Calculated properties

β-Ga<sub>2</sub>O<sub>3</sub>, clean (010) surface, ordered monolayer of the phosphonic acid C12H27O3P (R-PO(OH)2 → RPO3H* + H*, R = dodecyl, H* on a surface anion), 4.37 molecules per nm², 3 per cell by r²SCAN+rVV10 on rev-vdW-DF2 geometries (remark: not checked against measurements; the uncoated surface has a lower, rebuilt form; protons moved, so the layer isn't quite the equation's product) -> average reaction energy per adsorbate (uncoated surface and gas as reference, negative = favourable) -4.49 eV